Simulation summary

Calculations on the reaction H2(g) + Cl* → H* + HCl(g) (exchange with a surface group; the two bonds swap partners) at a surface Ge atom next to Ge on Cl-covered Si(001)-2×1 (2.36 nm² cell) with RPBE//r2SCAN+rVV10 (remark: not checked against measurements) yield a reactant adsorption energy (negative if bound) of 0.01 eV, an energy of the separated products relative to the separated reactants of 0.29 eV, a reaction energy ΔE, separated reactants → adsorbed products (before desorption) of 0.31 eV and a desorption energy of the volatile product of -0.01 eV. Calculations on the transition state of the gas-phase reaction MoOCl4 + Si(OH)2(OSiH3)2 → MoO(OSi(OH)(OSiH3)2)Cl3 + HCl (singlet path; second reactant: a molecular model of a geminal silanol; surface modeled: silica) with ωB97X-D3(BJ) yield a length of the Mo-Cl bond being cleaved of 2.74 angstrom, a Mo-Cl Mayer bond order (breaking bond) of 0.53, a length of the H-O bond being cleaved of 1.22 angstrom, a H-O Mayer bond order (breaking bond) of 0.37, a Mo···O separation in the nascent bond of 2.01 angstrom and a Mayer's bond order for the nascent molybdenum-oxygen bond of 0.60. Calculations on a C atom (bonded to 3 H and C) of intact adsorbed MeCHO on Ru(0001), with a quarter layer of O in hcp hollows (2×2) (coverage 0.99 per nm²) with r2SCAN ΔSCF on r2SCAN+rVV10 geometries (remark: not checked against measurements; the hole is probably overscreened in this small cell) yield a core-level C 1s binding-energy shift (relative to C bonded to 3 H and C in gaseous MeCHO, after adding the adsorbate-free surface's work function) of -0.64 eV and a final-state (screening) part of the C 1s shift (relative to C bonded to 3 H and C in gaseous MeCHO, after adding the adsorbate-free surface's work function) of -2.09 eV. Calculations on the reaction O-H* + O-Zr(NMe2)3* → (O)2Zr(NMe2)2* + HNMe2 (later ligand exchange; following O-H* + Zr(NMe2)4 → O-Zr(NMe2)3* + HNMe2; the grafted Zr is bonded to one O and two OH of the surface) on hydroxylated (0001) surface of α-Al₂O₃ with a bridging OH density of 15.3 nm⁻² (1.37 nm² cell) with r2SCAN+rVV10 yield a Bader charge of the reacting Zr atom at the transition state of 2.55 e and a Bader charge of the reacting N atom at the transition state of -1.21 e. With transition-state theory on r2SCAN+rVV10, we obtain for RuO4 adsorbed on a full inhibitor layer of ethanethiol (bound by EtSH → C2H5S* + ½ H2; 6.1 per nm²), less one molecule per cell, on pristine Cu(111) (1.48 nm² cell, gas at 10 Pa) (remark: not checked against measurements; the inhibitors move aside, over an unknown barrier; with estimated vibrations) a log₁₀ of the equilibrium fractional surface coverage of the undissociated molecule at 250 °C, reactions excluded of 0.0. Calculations on an In atom (bonded to 6 O at 2.09 to 2.28 Å) in amorphous mixed oxide of indium, gallium and zinc in the atomic proportions 3:1:2 (defect-free, quenched sample 3) with r2SCAN (remark: such values missed their lab check, which had only other elements; a learned potential made the glass) yield a ¹¹⁵In NQCC (C_Q) of -147 MHz and an electric field gradient asymmetry parameter of 0.57. Calculations on Li on Ga's site in beta-Ga2O3 (C2/m) (on the Ga site with 4 O neighbours at a mean 1.84 Å, net spin 1 μB at charge -1 and 0 μB at charge -2, in a metastable form at charge -2) with HSE06 (remark: such barriers missed their lab check, and real ones can be far lower) yield a classical e⁻ capture barrier (CCD curve crossing, q_initial = -1) of 0.20 eV and a Marcus barrier height for electron trapping at the defect with charge -1 of 0.31 eV. Calculations on Co_W–V_S complex in free-standing monolayer 2H-WS₂ with HSE06 (remark: such values missed their lab check) yield a donor level (+/0) above E_v of 0.36 eV, a donor level (+/0) below E_c of 2.00 eV, an absolute (+1/0) transition level (vacuum level = 0) of -5.75 eV, an acceptor level (0/-) above E_v of 1.42 eV, an acceptor level (0/-) below E_c of 0.95 eV and an absolute (0/-1) transition level (vacuum level = 0) of -4.70 eV. Calculations on initially bare Al(111), after adsorbing 10.9 F per nm² (0.83 nm² cell) with r2SCAN+rVV10 (remark: a rebuilt layer, which a real surface needn't reach; from a provisional projection) yield an avg. ICOHP (Al–Al back bonds, intact), before modification, surface Al binding 1 added F of -1.93 eV and a mean ICOHP of the intact Al–Al back bonds after modification, for surface Al bonded to 1 added F of -2.04 eV. With r2SCAN+rVV10, we obtain for the reaction Hf(OiPr)4 → C12H27HfO4* + H* (by C-H scission; Hf(OiPr)4 = tetraisopropoxohafnium) at a full inhibitor layer of butanethiol (bound by BuSH → C4H9* + S* + ½ H2; 2.7 per nm²) on pristine W(110) (1.48 nm² cell) (remark: an unconfirmed saddle) a reacting C-H distance at the transition state of 1.42 angstrom, a reacting H-W distance at the transition state of 1.83 angstrom and a reacting C-W distance at the transition state of 2.47 angstrom. With non-spin-polarized r2SCAN+rVV10//rev-vdW-DF2, we obtain for the reaction CH₃CCH* → CH₃CC* + H* on NbSi₂(101̄2) (remark: the same calculation in rev-vdW-DF2 missed its lab check; these minima needn't be the lowest) a forward reaction barrier relative to the local minimum directly before the TS of 0.956 eV and an E_TS − E(local minimum just after the TS) of 0.490 eV. Calculations on a Cl atom (bonded to Ta, and to Ni of the surface; Cl-Ta 2.44 Å, Cl-surface Ni 2.31 Å) of intact adsorbed TaCl5 on bare NiSi(010), in the setting Pnma, whose b is the shortest axis (coverage 0.89 per nm²) with r2SCAN+rVV10 (remark: the thin slab distorts; the surface is metastable, as it has a lower form; at best metastable, as a reacted form is lower) yield a height z (z = 0 at the top heavy atom of the adsorbate-free surface) of 2.5 angstrom. Calculations on Y3Au2 (P4/mbm) (r2SCAN structure) with r2SCAN+SOC + Boltzmann transport with a constant mean free path (remark: the same calculation in r2SCAN missed its lab check) yield an initial slope dρ_H/dB of the ordinary Hall resistivity for B ∥ a at 295 K (negative if electron-like) of 3.06 ×10⁻¹⁰ m³/C, a normal Hall coefficient at 295 K in a weak magnetic field parallel to c (negative for n-type conduction) of 19.6 ×10⁻¹⁰ m³/C and a directionally averaged low-field Hall coefficient R_0 at T = 295 K of 8.56 ×10⁻¹⁰ m³/C. Calculations on C on Si's site next to Sn on Si's site in α-quartz SiO2 (P3221) (charge 0) with r2SCAN yield a net Bader charge of one oxygen atom located 0.8 Å from the centre of the defect of -1.19 e, a net Bader charge of one oxygen atom located 1.9 Å from the centre of the defect of -1.39 e, an average net Bader charge of 2 oxygen atoms at a distance of 2.5 Å from the defect centre of -1.41 e, a net Bader charge of one oxygen atom located 2.6 Å from the centre of the defect of -1.38 e, a net Bader charge of one oxygen atom located 2.9 Å from the centre of the defect of -1.43 e and a net Bader charge of one oxygen atom located 3.0 Å from the centre of the defect of -1.44 e. With r2SCAN, we obtain for the N_C–Cl_C complex in 4H-SiC (P6₃mc, #186) (4H polytype, charge +2, C1 symmetry) an average N–Si bond length over 3 bonds to the defect N of 1.770 angstrom and a total magnetic moment (spin contribution) of 0 Bohr magnetons. With HSE06, we obtain for Li_Ga in alpha-GaN (charge 0, spin 1, about Cs symmetry, nucleus: N with 3 Ga at 1.95 Å and 1 Li at 2.33 Å, with the most spin, mean of 2 alike) a ¹⁴N principal hyperfine coupling constant (smallest in magnitude) of -4.13 MHz, an intermediate-magnitude principal value of the ¹⁴N hyperfine tensor of -4.53 MHz, a largest-magnitude principal value of the ¹⁴N hyperfine tensor of 48.5 MHz and a core-polarization contribution to the ¹⁴N isotropic hyperfine coupling constant of -18.0 MHz.